Calculated properties

crystal	symmetry	theory	Hf–neighbour distance averaged over the 3 closest atoms [Å]
triclinic Ta$_2$HfNbC$_2$	P-1	GGA-PBEsol	2.258